Computed values

compound & symmetry & system & theory & remark & result \\
\hline
(110) TaNiO$_4$ surface & #109 & 11.6 Å thin film & PBEsol+DMFT & - & theoretical band gap 0.30 eV \\
La$_4$Sr$_3$O$_9$ & #146 & - & GGA-PBEsol & - & volume 18.2 Å³ per atom \\
EuCo₂P₂ & #139 & - & HSE & - & density of states within about 0.2 eV of the Fermi level 0.324 states/eV per atom; spin polarisation near the Fermi level 13.02 %; largest spin moment on one atom 6.805 μB \\
Al$_2$Rh$_3$Mo & #123 & Ni$_\text{Rh}$ defect (13-fold site), 1/12 substitution & GGA-PBEsol & - & substitution energy 0.76 eV \\
Cs3RbBr4F4 & Amm2 & - & PET-MAD-S 1.6 (machine-learned potential) & - & bulk modulus 21 GPa \\
GaGeSb & #164 & V$_\text{Sb}^{0}$ defect, 24-atom simulation cell & HSE12 & - & density of states within about 0.4 eV of the Fermi level 0.107 states/eV per atom \\
Sb$_3$Te$_2$ & #166 & - & GGA-PBEsol & without LO-TO splitting & highest zone-center phonon 155 cm⁻¹ \\
Hf4Ru5Zn & P4/mmm & neutral Ru vacancy (14-fold site), 40-atom cell & r²SCAN & - & mean outward shift of the defect site's first shell of neighbours -0.002 Å; largest shift of a host atom 0.034 Å \\
Ir$_3$Si$_2$ & #164 & Cu$_\text{Ir}$ defect (11-fold site), 1/18 substitution & HSE & doubtful: it includes the strain energy of another functional's geometry & substitution energy 1.98 eV \\
(001) Rh$_4$Ru surface & #87 & 3.8 Å thin film & rVV10 & doubtful: it includes the strain energy of another functional's geometry & surface energy 2.78 J/m² \\
(100) InAg$_4$Au surface & #65 & 8.2 Å thin film & BEEF-vdW & - & work function 4.53 eV \\
AlCo$_2$Ti & #44 & - & HSE & - & density of states within about 0.2 eV of the Fermi level 0.405 states/eV per atom; mean Fermi velocity 4.229 10⁵ m/s \\